Relaxed structures from a DFT study of Ge on Ga's site near the interface of amorphous Al2O3 on amorphous InGaZnO4

They can include metastable forms and reference structures, such as a clean host or a free molecule. Learned potentials proposed many of the starting structures, and made any amorphous part.

A periodic cell (Al104Ga39GeIn40O316Zn40, charge +1), relaxed in HSE06:
540
Lattice="11 11 0 -11 11 0 0 0 25.6374" pbc="T T T"
O -3.43 9.355 0.239
O 7.58 9.471 0.207
O 0.247 9.866 0.243
Ge -2.696 14.785 0.2
O 0.271 20.892 0.212
Ga -2.685 3.723 0.28
In 2.598 3.921 0.475
In 2.599 14.953 0.527
O -5.316 7.169 0.647
Zn 6.885 11.223 0.637
Zn 3.509 11.543 0.65
O 5.706 7.209 0.652
Zn -7.436 11.497 0.724
Zn -4.422 10.803 0.86
O -2.008 5.301 1.032
In -1.596 20.065 1.046
In -0.027 6.097 1.136
In -7.429 7.516 1.102
In 3.578 7.51 1.058
O 1.397 7.686 1.105
In -1.587 9.025 1.093
Ga -5.314 16.326 1.081
O -2.094 16.306 1.05
Ga 5.683 16.292 1.096
In -0.066 17.103 1.11
O 1.377 18.664 1.095
O -5.144 14.194 1.162
O 5.806 14.222 1.175
O 3.838 5.385 1.252
O 3.83 16.396 1.338
O -2.017 13.762 1.504
O -1.919 2.668 1.608
Zn -0.008 2.854 1.601
O -7.686 9.723 1.603
O 3.331 9.808 1.571
O -7.942 13.194 1.635
O 2.999 13.193 1.637
Zn -0.05 13.84 1.625
O 0.39 0.929 1.715
O 0.28 11.919 1.708
Zn -9.559 9.596 1.821
Zn 1.459 9.612 1.823
O 0.926 4.437 2.165
O -5.572 11.304 2.245
O 0.831 15.454 2.201
O 5.806 11.283 2.312
O -1.333 7.463 2.526
O 8.816 10.534 2.491
O -1.327 18.484 2.491
O -2.214 10.433 2.611
Ga -5.222 13.069 2.555
Ga 5.818 13.102 2.568
O -4.603 5.565 2.873
Zn -2.561 5.741 2.882
O -4.636 16.553 2.86
Zn -2.578 16.793 2.936
O -6.657 7.694 3.124
O 4.289 7.695 3.06
Ga -0.643 11.239 3.125
Ga 10.379 11.27 3.087
In 4.275 9.87 3.45
Ga -8.143 12.986 3.435
Ga 2.851 13.004 3.446
Zn -2.139 2.843 3.521
O 0.416 9.675 3.492
In -6.73 9.862 3.515
Zn -2.21 13.811 3.477
O 0.405 20.69 3.486
O 1.101 6.677 3.667
O 1.1 17.699 3.729
O -3.848 12.874 3.752
O 7.171 13.039 3.809
Ga 1.376 4.837 3.941
O -6.388 13.636 3.898
O 4.602 13.657 3.873
Ga -0.242 18.933 3.934
Ga -0.233 7.905 3.951
Zn -5.986 15.642 4.003
Zn 4.992 15.693 4.004
Ga 1.3 15.843 3.991
In 7.386 10.901 4.13
O -8.12 11.319 4.146
O 2.898 11.321 4.122
O -1.76 15.505 4.218
O -1.732 4.551 4.252
Zn 2.896 7.094 4.273
In 6.016 7.321 4.259
In -4.927 7.375 4.334
Zn 2.927 18.078 4.315
O 1.656 2.978 4.356
O -4.873 9.45 4.352
O 6.034 9.375 4.388
In -3.411 10.9 4.436
O -0.958 12.495 4.393
O 1.632 13.972 4.371
O -0.879 1.439 4.482
O 3.228 5.158 4.559
O 3.185 16.137 4.577
Zn -9.406 10.131 5.044
Zn 1.613 10.122 5.022
O -3.095 17.892 4.957
O -3.09 6.951 5.123
O 3.005 8.8 5.141
O -8.01 8.815 5.157
O 8.75 10.07 5.504
Ga -5.314 13.355 5.54
Ga 5.693 13.392 5.504
O -4.798 15.14 5.511
O 6.159 15.194 5.538
Zn 0.071 13.744 5.632
Zn 0.132 2.927 5.667
O -0.32 8.055 5.736
O -0.377 19.093 5.727
O 0.853 4.869 5.845
O -2.104 10.15 5.862
O 6.572 11.868 5.934
O 0.787 15.849 5.892
In -2.765 15.999 5.928
In -2.759 5.015 5.964
O -5.963 6.836 6.118
O 5.106 6.794 6.108
O -4.359 11.913 6.084
In 2.778 4.011 6.353
In 2.733 14.973 6.355
In 9.768 11.529 6.505
In -2.358 19.219 6.533
O -6.89 13.293 6.577
O 4.119 13.277 6.57
Zn 0.304 6.478 6.717
In -2.255 8.21 6.717
O -10.181 10.716 6.738
Zn 0.276 17.52 6.704
O 0.963 10.662 6.778
In 3.937 8.255 6.932
O -1.274 2.588 7.037
In -7.119 8.293 6.974
Zn -8.276 11.906 7.119
Zn 2.762 11.867 7.09
O -1.276 13.481 7.135
O 1.483 2.524 7.19
In -1.072 11.373 7.163
O 1.459 13.465 7.168
O 4.2 10.344 7.314
O -6.825 10.381 7.346
O -1.633 17.312 7.34
O -1.56 6.238 7.393
Zn -5.361 16.367 7.397
Zn 5.606 16.369 7.37
O 1.832 7.567 7.593
O 1.716 18.684 7.631
In 6.373 10.808 7.667
O -3.575 4.425 7.792
O 7.051 8.795 7.777
In -4.602 10.822 7.815
O -3.56 15.435 7.772
O -3.962 8.803 7.856
Ga 0.921 9.161 7.88
Ga 0.811 20.298 7.948
O 3.977 4.486 7.981
O 3.954 15.456 7.972
O 8.43 11.41 8.161
O -0.81 8.916 8.47
In 8.078 13.548 8.51
Ga -6.641 13.718 8.547
Ga 4.396 13.69 8.535
O -2.63 11.384 8.567
In -2.956 13.575 8.554
O -4.964 12.921 8.666
O 6.069 12.875 8.654
O -0.865 20.071 8.701
In 0.233 3.021 8.809
In 0.232 14.04 8.778
Zn -2.433 5.487 9.027
O 4.235 8.284 9.035
Zn -2.474 16.569 8.989
O -6.807 8.312 9.071
O 3.331 12.123 9.091
O -7.7 12.18 9.108
Ga -7.132 10.211 9.235
Ga 3.904 10.173 9.209
O -5.112 6.086 9.266
O 5.944 6.08 9.296
O 1.997 9.698 9.348
O -0.103 11.992 9.337
O -9.031 9.768 9.371
O -0.055 1.103 9.556
O -1.569 3.774 9.648
Zn 2.272 7.534 9.581
In 6.319 8.129 9.627
O -1.546 14.864 9.624
Zn 2.243 18.579 9.594
In -4.704 8.105 9.668
O 5.716 10.357 9.806
O -5.368 10.428 9.902
O 1.644 3.926 10.012
In 9.358 10.921 10.006
Zn 1.628 11.491 10.007
O 1.613 14.903 10.025
Ga -1.023 7.954 10.078
Zn -9.351 11.527 10.13
O -2.67 7.06 10.211
O -2.681 18.098 10.237
Ga -1.008 18.934 10.21
Ga 4.713 5.287 10.395
O 0.469 6.953 10.397
O -6.505 14.429 10.381
O 4.475 14.417 10.354
Ga 4.684 16.271 10.361
O 0.481 17.937 10.442
In -1.652 11.256 10.549
Zn 6.128 12.231 10.554
Zn -4.994 12.394 10.578
O 8.077 12.496 10.598
O -3.06 12.804 10.719
O 3.23 6.413 10.785
O 3.192 17.39 10.783
Ga 2.832 3.051 11.195
Ga 2.829 14.015 11.164
O -1.266 9.372 11.296
O -1.256 20.396 11.369
In 1.156 5.34 11.606
O 2.09 12.405 11.607
In 1.209 16.351 11.649
In -1.811 2.834 11.741
O -8.838 12.438 11.7
In -1.846 14.141 11.698
O -7.6 9.327 11.839
O 3.417 9.36 11.843
O -5.572 5.908 12.02
Zn -3.442 6.266 11.964
Ga -6.778 7.495 11.985
Ga 4.24 7.513 11.999
O -5.091 8.447 11.955
O 5.925 8.46 12
Zn -3.505 17.405 12.005
O 5.431 5.925 12.054
O 5.241 12.219 12.24
O -0.055 3.676 12.27
Zn -5.963 10.316 12.319
O -5.783 12.22 12.29
O -0.048 14.723 12.317
O -2.881 4.515 12.404
Zn 5.024 10.323 12.413
O 2.816 4.279 12.529
O -0.907 12.039 12.5
O 2.814 15.203 12.542
O -2.902 15.684 12.49
O -0.88 1.078 12.81
Ga 0.899 12.248 12.972
Ga 0.942 1.284 13.05
Ga -1.197 8.896 13.093
O -2.696 7.744 13.222
Ga -1.192 19.994 13.186
Ga -8.695 9.107 13.327
Ga 2.294 9.114 13.31
O -2.682 18.804 13.286
O 0.551 8.275 13.417
Zn 4.343 15.875 13.427
Zn 4.341 4.886 13.459
O 3.26 7.37 13.522
O 3.265 18.341 13.523
O 0.551 19.303 13.468
O 0.563 5.619 13.644
Ga -5.037 13.031 13.709
Ga 5.935 13.038 13.693
O 0.598 16.644 13.688
Ga -4.311 8.428 13.766
Ga 6.701 8.469 13.822
O -3.178 13.219 13.791
O 7.784 13.184 13.785
O -9.417 10.768 13.876
O 1.509 10.755 13.865
O -5.124 14.831 14.038
O 5.874 14.844 14.033
Al 0.065 3.994 14.057
Al -3.24 4.051 14.065
O -4.72 10.184 14.059
O 6.249 10.215 14.095
Al 0.058 15.026 14.116
Al -3.268 15.105 14.11
O 1.012 2.53 14.349
O 0.83 13.423 14.339
O -1.486 9.978 14.552
Al 0.653 6.985 14.65
O 9.515 9.963 14.699
Al 0.652 18.017 14.704
In -1.694 12.091 14.772
In 9.309 12.083 14.815
O -1.55 3.801 14.853
O -1.581 14.855 14.875
O -3.516 5.572 15.046
O -7.858 9.239 15.104
O 3.095 9.254 15.097
O -3.548 16.614 15.088
O -5.253 7.594 15.218
Al -7.34 7.509 15.33
Al 3.635 7.531 15.333
O 5.732 7.636 15.252
O 4.128 5.721 15.354
O -5.65 12.453 15.391
O 5.305 12.464 15.375
O 4.129 16.69 15.353
O -0.801 7.262 15.589
Al -9.012 10.475 15.6
Al 1.919 10.453 15.612
O 1.974 6.787 15.75
Al -4.798 10.921 15.66
Al 6.181 10.959 15.694
O -0.768 18.273 15.704
O 3.094 3.424 15.835
Al -5.164 5.674 15.809
O 3.057 14.389 15.802
O 1.995 17.782 15.782
Al -5.183 16.739 15.864
Al -1.174 8.997 16.028
O 0.677 15.257 16.032
Al 1.431 2.54 16.089
O 0.686 4.281 16.101
Al 2.461 5.066 16.096
Al -2.352 6.503 16.053
Al 1.384 13.513 16.069
Al 2.459 16.043 16.081
Al -2.352 17.532 16.068
O -3.161 11.326 16.213
O 7.812 11.356 16.241
Al -1.141 20.017 16.201
O -2.81 8.265 16.345
O -8.718 12.015 16.308
O 2.219 11.996 16.298
O 0.547 20.698 16.342
O 8.178 8.268 16.378
O 0.459 9.676 16.358
Al -6.377 13.785 16.4
Al 4.588 13.771 16.407
O -0.444 1.889 16.488
O -0.511 12.879 16.483
Al -1.154 3.595 16.671
Al -1.21 14.579 16.676
O -5.441 9.747 16.791
O 5.529 9.779 16.815
O -5.251 15.135 16.784
O 5.747 15.103 16.783
Al -4.481 8.207 16.927
Al 6.507 8.245 16.95
O -2.046 5.167 17.204
O -2.068 16.168 17.208
O -7.018 7.674 17.303
O 3.958 7.688 17.296
O -2.94 13.833 17.271
O 8.096 13.843 17.252
O -4.325 6.385 17.354
O -4.365 17.416 17.4
Al -3.709 4.353 17.615
Al -3.726 15.361 17.632
O -8.203 10.209 17.735
O 2.725 10.179 17.704
Al -3.1 12.162 17.767
Al 7.898 12.193 17.788
O 2.534 5.231 17.865
Al -6.77 9.316 17.859
Al 4.185 9.332 17.855
O 4.273 12.943 17.92
O -6.665 12.969 17.921
O 2.509 16.197 17.859
O 1.522 13.581 18.044
Al 1.061 20.639 18.034
O 1.571 2.593 18.061
Al 0.988 9.581 18.067
Al -8.313 12.087 18.135
Al 2.619 12.055 18.136
Al 2.749 6.89 18.347
Al 2.72 17.88 18.297
O -0.84 20.149 18.397
O -0.651 3.531 18.499
O -0.803 9.087 18.549
O -0.669 14.541 18.487
O 1.377 18.988 18.494
Al -0.092 1.804 18.614
Al 1.171 4.318 18.64
O 1.389 7.958 18.579
Al -0.126 12.791 18.626
O -4.275 8.487 18.715
O 6.728 8.526 18.729
O -4.505 11.531 18.652
O 6.482 11.579 18.657
O 9.335 11.843 18.746
Al 1.145 15.297 18.66
O -10.114 11.218 18.828
O 0.853 11.2 18.817
O -1.689 11.815 18.757
O 0.135 5.758 18.913
O 0.146 16.784 18.904
Al -1.526 5.06 19.211
Al -3.791 6.777 19.15
Al -1.54 16.096 19.162
Al -3.785 17.823 19.152
Al -0.297 18.499 19.152
O -3.544 4.767 19.33
O -2.052 6.841 19.344
Al -0.293 7.446 19.289
O -3.514 15.799 19.333
O -2.036 17.894 19.259
Al -5.845 12.54 19.455
Al 5.096 12.538 19.465
O 4.547 9.376 19.638
Al -1.504 10.296 19.636
Al 9.489 10.319 19.611
O -6.426 9.374 19.658
Al -4.602 9.972 19.795
Al 6.376 10.006 19.792
O 3.51 6.741 19.943
O -7.589 11.928 19.88
O 3.32 11.909 19.885
O 3.428 17.745 19.925
O 1.921 4.247 20.339
O 0.481 1.929 20.435
O -5.062 6.405 20.354
O 6.004 6.433 20.404
O 0.417 12.897 20.417
O -4.968 13.86 20.41
O 1.821 15.213 20.376
O -2.986 10.127 20.497
O 8.006 10.193 20.482
O 5.948 13.838 20.45
Al -6.174 7.767 20.74
Al 4.866 7.797 20.743
Al -10.026 11.216 20.708
Al 0.966 11.193 20.704
O -8.896 9.803 20.844
Al 6.134 15.642 20.784
Al -4.771 15.674 20.813
O -1.221 4.697 20.936
O 2.072 9.761 20.858
Al -7.222 10.518 20.929
Al 3.745 10.501 20.942
O -5.346 11.403 20.917
O 5.556 11.388 20.878
O -1.226 15.795 20.884
O 0.105 18.66 20.874
O 0.123 7.468 21.015
Al 2.892 16.475 21.032
O -0.549 21.385 21.047
Al 2.996 5.475 21.055
O -0.553 10.342 21.071
Al 1.339 3.002 21.463
O -4.82 8.808 21.486
O 6.198 8.841 21.456
Al 1.17 13.99 21.504
Al -0.056 17.012 21.612
O 4.423 4.57 21.655
Al -4.367 12.774 21.738
O 4.327 15.609 21.655
Al 1.664 19.22 21.737
Al 0.085 5.76 21.798
Al 1.685 8.162 21.772
Al 6.566 12.699 21.813
O -7.417 8.188 22.01
O 3.63 8.237 22.012
O 1.856 6.274 22.138
Al -3.366 9.555 22.114
Al 7.594 9.668 22.118
O 1.701 17.281 22.061
O 8.24 13.35 22.235
O -3.817 4.85 22.286
O -2.693 13.312 22.28
O -3.722 15.814 22.323
Al -2.127 4.19 22.375
Al -1.94 15.167 22.424
O -9.991 11.467 22.528
O 0.973 11.466 22.518
O -8.282 13.437 22.496
O 0.475 3.972 22.62
O 2.587 13.523 22.559
O 0.071 14.712 22.649
O -7.11 10.919 22.739
O 3.839 10.982 22.749
Al -0.377 10.193 22.85
Al -0.394 21.258 22.847
Al -6.826 14.341 22.906
Al 4.09 14.388 22.921
O -1.92 9.001 22.959
O 9.057 9.132 22.974
O 6.977 11.14 23.001
O -1.169 17.094 22.963
O -1.186 5.896 23.084
O -3.857 11.076 23.092
O -5.39 13.308 23.099
O 5.568 13.425 23.115
O 0.785 8.837 23.275
Al -8.518 11.835 23.305
Al 2.422 11.876 23.31
O 0.756 19.855 23.251
O -5.929 6.489 23.636
O 5.105 6.454 23.613
Al -6.853 7.93 23.637
Al 4.17 7.894 23.633
Al -4.419 5.719 23.706
Al -5.602 10.847 23.677
Al 5.328 10.849 23.715
Al -4.339 16.764 23.695
Al -1.703 18.526 23.739
Al -1.694 7.41 23.76
Al -2.559 12.313 23.762
Al 8.682 12.707 23.846
O -1.678 3.517 24.177
O -3.39 7.104 24.176
O -5.606 9.141 24.225
O 5.36 9.143 24.234
O -1.076 11.412 24.155
O 9.994 11.532 24.157
O -3.385 18.19 24.184
Al 0.111 3.905 24.305
O -1.715 14.914 24.34
Al 0.074 14.875 24.363
O -6.89 14.438 24.672
O 4.043 14.496 24.689
O 2.843 8.021 24.753
O 2.836 19.053 24.766
Al 1.05 8.367 25.007
O -8.822 11.512 24.968
O 2.086 11.521 24.96
Al -5.278 13.578 25.035
Al 5.701 13.666 25.012
Al 1.047 19.384 24.993
O -4.32 4.579 25.096
Al -4.456 8.129 25.139
O -3.461 13.149 25.057
O 1.021 5.097 25.204
O -0.724 7.629 25.226
Al 6.556 8.222 25.174
O -5.733 11.755 25.208
O 5.169 11.825 25.205
O 7.49 12.958 25.164
O -4.25 15.673 25.163
O 1.037 16.06 25.206
O -0.733 18.653 25.221
O 0.588 2.542 25.313
O 0.447 13.497 25.344
Al 0.453 0.72 25.482
Al 0.363 11.69 25.486
